Calculated properties

According to r²SCAN, lead scandium antimonate (010) in Imm2 (remark: about 0.3 eV more on a face of like energy; the crystal distorts in a learned potential) has an electron affinity χ from a semilocal functional of 2.25 eV and an E_vac − E_VBM (semilocal DFT) of 5.62 eV.
According to HSE06, Cs2Pt(BrO3)6 in R-3 has a calculated band gap of 4.2 eV.
At the r²SCAN level, GdB2O4F (102) in P2_1/c shows an E_vac − E_VBM of 6.5 eV.
At the HSE06 level, ZrSn4O10 in P-1 shows a calculated band gap of 3.7 eV.